Calculated properties

Crystal & Space group & Case & Functional & Theoretical minimum direct band gap [eV] & lab value \\
\hline
PbCdSe2 & R-3m, #166 & - & HSE06 & 1.315 & - \\
WZ gallium(III) arsenide & - & -2% (10-10) biaxial strain & PBEsol+D3 & 0.592 & unstrained GaAs (sphalerite, F-43m): band gap = 1.43 eV (at Γ) \\
WSe2 (tungsten(IV) selenide) & - & isolated sheet & HSE03 & 2.011 & - \\
anhydrite (calcium sulphate) & Cmcm, #63 & - & HSE06@PBE & 8.610 & - \\
Mo4Se3Te5 & P3m1 & - & HSE06@PBE & 1.268 & - \\
YIn2N3 & Immm, #71 & - & PBE & 0.366 & - \\
InGaP2 & P3m1 & +5.4% shear strain between [1-100] and [11-20] & GW (G0W0@PBEsol) & 1.144 & unstrained Ga0.5In0.5P (alloy, F-43m): band gap = 1.9 eV (298 K, direct, random alloy (disordered Ga/In)) \\
NaLiSe & F-43m & -0.75% biaxial strain in the (001) plane & PBE & 2.535 & - \\
Sc2Se2Te & R3m, #160 & - & GW (G0W0@PBEsol) & 1.821 & - \\
ordered InSe0.5S0.5 & Cm, #8 & - & HSE06@PBE & 1.166 & - \\
ZnAl6SnN8 & Pm & -1.5% uniaxial strain along [010] & PBEsol+D3(BJ) & 2.132 & - \\
ordered Sn0.25Si0.5Ge0.25O2 & P-4m2, #115 & - & SCAN & 3.978 & - \\